Calculated properties

DFT-r2SCAN gives Mo at the Σ7 (0001) twist grain boundary in hcp Ru (one solute atom per 1.33 nm²) (remark: not checked against measurements) a FS segregation energy with the solute in its most stable site on either fracture surface, substitutional site in bulk Ru as zero (negative = bound) of -0.39 eV.